Simulation summary

- SiO2(101) (α-cristobalite, 4.9 single silanols/nm²), band of the O-H stretch of weakly hydrogen-bonded OH bonded to Si and Zr (one mode per cell) at the reacting site after the step Zr-O-H* + HfCl4 → Zr-O-HfCl3* + HCl (earlier: ZrCl4 binds at O-H and loses Cl as HCl, then H2O replaces the grafted group's Cl with OH, releasing HCl (three times)), in-plane cell area of 1.6 nm²: PBEsol (remark: not checked against measurements; the product may have lower forms) infrared intensity (per cell, field normal to the surface) 2.0 km/mol
- otherwise hydrogen-covered silicon (110) face, band of the symmetric Ge-H stretch of GeH3 bonded to Ge (one mode per cell) at the reacting site after the step Ge2H6(g) → Ge2H5* + H* (at two bonded surface atoms (bare Si and bare Si)), in-plane cell area of 1.3 nm²: PBEsol (remark: not checked against measurements; the product may have lower forms) infrared intensity (per cell, field normal to the surface) 41 km/mol
- β-Si3N4(0001) with NH2 and NH coverages of 6.0 and 6.0 nm⁻², band of the antisymmetric N-B stretch of BH2 bonded to B and N (2 modes per cell) at the reacting site after the step N-H* + B2H6 → N-B2H5* + H2, in-plane cell area of 1.5 nm²: r2SCAN+rVV10 (remark: not checked against measurements; the product may have lower forms) infrared intensity (per cell, field normal to the surface) 22 km/mol
- amorphous InGaZnO4 surface model (OH coverage = 6.9 nm⁻²), band of the bend of OH bonded to Ga and In (the 4th highest in wavenumber of 5 such; one mode per cell) at the reacting site after the step O-SiH2(NEt2)* + H2O → O-SiH2(OH)* + HNEt2 (earlier: SiH2(NEt2)2 binds at O-H and loses NEt2 as HNEt2), in-plane cell area of 1.2 nm²: rev-vdW-DF2 (remark: not checked against measurements; one small patch, and a learned potential made the glass; the product may have lower forms) infrared intensity (per cell, field normal to the surface) 6.9 km/mol
- bare Ir(111), band of the C-H stretch of CH bonded to two C and Ir (2 modes per cell) at the reacting site after the step Pt(MeCp)Me3 → Pt(MeCp)Me2* + Me*, 1.0 nm² cell: r2SCAN+rVV10 (remark: not checked against measurements; other bonds also changed, which the equation doesn't show; the product may have lower forms) infrared intensity (per cell, field normal to the surface) 0.2 km/mol
- Ge(100)-(2×1), with one Cl on each dimer atom, band of the Ge-Cl stretch of Cl bonded to Ge (8 modes per cell), 1.3 nm² cell: rev-vdW-DF2 (remark: not checked against measurements) infrared intensity (per cell, field normal to the surface) 56 km/mol